| Formula | Space group | Method | Remark | Magnetic moment [μB per atom] |
|---|---|---|---|---|
| CsPbZrF₇ | C2/m | r2SCAN | - | 0.00 |
| Sc3IrGa3Ge2 | Ima2 | r2SCAN | - | 0.00 |
| thorium titanate (ThTi₂O₆) | C2/m | r2SCAN | - | 0.00 |
| YF3 | P63/m | r2SCAN | - | 0.00 |
| ThIr₃Si₂ | Imma | r2SCAN | - | 0.05 |
| GdRuP | P4/nmm | r2SCAN | - | 0.00 |
| Cs₃CaSnCl₇ | I4mm | r²SCAN+rVV10 | - | 0.00 |
| ZrAu₂Zn | Fm3̄m | r2SCAN | - | 0.00 |
| La₂PdAu | P2₁/m | r2SCAN | - | 0.00 |
| SnGeS2 | Pmc21 | rev-vdW-DF2 | - | 0.00 |
| MgAl₂Se₄ | R3̄m | r²SCAN+rVV10 | - | 0.00 |
| Ba₂Pt | Pnnm | PBE | - | 0.00 |
| BaPb₂O₅ | C2/c | r²SCAN+rVV10 | - | 0.00 |
| InAlO₃ | Pnma | r2SCAN | - | 0.00 |
| thorium oxide telluride (ThOTe) | P4/nmm | r2SCAN | - | 0.00 |
| WReGa | P4/nmm | r2SCAN | - | 0.00 |
| scheelite-type sodium technetate(VII) | I4₁/a | r2SCAN | - | 0.00 |
| PdSO4 | C2/c | r2SCAN | - | 0.00 |
| KBi₂CuS₄ | Cmc2₁ | r2SCAN | - | 0.00 |
| GdMg2 | P63/mmc | r2SCAN | - | 2.89 |
| Ac₂AsTe | R3̄m | r2SCAN | - | 0.00 |
| Sr₂Ca(BO₃)₂ | C2/m | r2SCAN | - | 0.00 |
| TbSc₂ZrP₄ | I4/mmm | r2SCAN | 4f moments left out | 0.00 |
| Rh₆BeSn₅B | P6̄2m | r2SCAN | - | 0.00 |
| Pb₃GeO₅ | P2₁ | r2SCAN | - | 0.00 |
| gadolinium orthogallate (GdGaO₃) | Pnma | r2SCAN | - | 0.00 |
| AsTeI | P3m1 | vdW-DF3-opt2 | - | 0.00 |
| LiIO3 | R-3 | HSE06+D3 | - | 0.00 |
| CdZn₂₅OS₂₅ | R3 | HSE06 | - | 0.00 |
| CsCuTeS₃ | P2₁3 | r²SCAN+rVV10 | - | 0.00 |
| TbScCl₆ | P4₂nm | r²SCAN+rVV10 | 4f moments left out | 0.00 |
| SrScF5 | C2/c | r2SCAN | - | 0.00 |